Computed values

We ran r2SCAN+D3(BJ) on AlRuBiLaO₆ in R3 (at 6 gigapascals) and found that its computed energy band gap is 0.0 eV.
We ran rVV10 on Pt₂HfS₆ in C2/m and found that its harmonic average of the effective mass of holes over crystal directions is 1.227 m_0.
We ran PET-OMat-S (machine-learned potential) on ScCuMnGe2 in I-4m2 and found that its compression modulus is 103 GPa.
We ran DFT (r2SCAN) on NaBaBO3 in C2/m and found that its frequency of the lowest Γ-point optical mode (negative values denote imaginary frequencies) is 82.55 cm-1, its ⟨ε∞⟩ is 2.960 and its long-wavelength index of refraction (isotropic average) is 1.720.
We ran TASK on Bi4P2Se3 in P-3m1 and found that its harmonic average of the effective mass of holes over crystal directions is 0.285 m_0.
When SnSi₆C in P3m1 (at 15 gigapascals) is calculated with DFT (r2SCAN), the frequency of the lowest Γ-point optical mode (negative values denote imaginary frequencies) is 23.57 cm-1.
We ran r2SCAN+SOC on InNbMg₂ in P4/mmm and found that its V/N is 20 A^3/atom.
When CuAt in F-43m is calculated with hybrid DFT (HSE06), the V/N is 31 A^3/atom.
We ran DFT (r2SCAN) on ordered Ba₀.₇₅Ca₀.₂₅Te in Cmmm and found that its V/N is 41 A^3/atom.
We ran LDA+U on Cu₃PSe₄ (copper selenophosphate) in I-42m and found that its Debye temperature from elastic constants is 285.1 K.
We ran DFT (PBEsol) on La2AgCu3 in Pmm2 and found that its formation energy per atom is -0.2 eV per atom.
We ran DFT (PBEsol) on HgCd3ZnTe5 in R3m (remark: without LO-TO splitting) and found that its top zone-centre optical mode is 181 cm-1.